Calculated properties

Sb2Te3, recoiling Te atom, tetradymite structure, bonded to 3 Sb, 140-atom cell at 0 K, at r2SCAN+rVV10's lattice, kicked along [-1 0.34 0.66 -0.45], 100° from pointing at a bonded neighbour, on a line that passes 1.7 Å from the Te atom 3.5 Å ahead by r²SCAN molecular dynamics (remark: not checked against measurements; an atom ends near the limit at which its site counts as vacant; the damage lies in a narrow window, as a stronger kick left none) -> minimum recoil energy to create a vacancy–interstitial pair of either the recoiling atom or another atom 21.6 eV